Calculations on Pca21 ZrO2(110) on Cmc21 BaZnF4(010) with r²SCAN+rVV10 yield a W_sep of 1.07 J/m^2, a shortest nearest-neighbor distance across the interface of 2.16 Å and an interface dipole of 0.35 eV. With r²SCAN+rVV10, we obtain for orthorhombic NbB (111) grown on cubic Th3P4 (110) (remark: this method failed a lab check: work of separation) a W_sep of 2.51 J/m^2. Calculations on hexagonal Ru (10-11) grown on monoclinic TaON (100) with r²SCAN+rVV10 (remark: this method failed a lab check: work of separation) yield a W_sep of 1.96 J/m^2. Calculations on NiSi(100)/Si(111) interface with Sb substituted for Si (1.3×10¹⁴ atoms/cm²) with DFT-HSE06 (remark: the contact is strongly strained; an idealized interface; the same calculation in r2SCAN failed its lab check) yield an energy of the substitutional solute deep inside the Si region, relative to the primary interface site of 0.76 eV, an E(Si site, 3rd atomic layer of Si) − E(main interface site) of 0.24 eV, an energy on the substitutional site in the first atomic layer of Si relative to the main interface site of 0.00 eV and an energy for Si-site substitution in the NiSi interior with respect to the main interfacial site of 0.78 eV. Calculations on α-Ta (111) grown on trigonal Ge2As2Te5 (0001) with r²SCAN+rVV10 yield a shortest nearest-neighbor distance across the interface of 2.69 Å and an interface dipole of -0.73 eV. With DFT-r2SCAN, we obtain for a film of crystalline ScTaC2 on a-ZrO2, with 7 interfacial O atoms per nm² (remark: a learned potential made the glass; this method failed its lab check) an effective work function of the metal on the dielectric of 3.585 eV. With r²SCAN with HSE06 band edges, we obtain for NbC on β-Ga2O3(100) (remark: this method failed its lab check) an n-type barrier height of 0.07 eV and a p-type barrier height of 4.11 eV. Calculations on the 2D heterostructure PtSeTe/MoSeS with r²SCAN+rVV10 yield an interlayer binding energy per unit area of 16.32 meV/Å², a separation between the two sheets of 3.524 Å and an interface dipole of -0.174 eV.